{"formula": "aluminum nitride", "case": "calcium–oxygen defect pair (Ca_{Al}–O_{N}), charge +1, spin 1/2, about C1 symmetry, nucleus: Al with 4 N at 1.85 to 1.90 Å, 1.9 Å from the atom with the most spin", "xc": "r²SCAN on HSE06 geometries", "remark": "the isotropic part lacks core polarization", "²⁷Al Fermi contact coupling A_iso [MHz]": -26.4, "axial part b of the aluminum-27 hyperfine interaction (A∥ = A_iso + 2b) [MHz]": 0.56}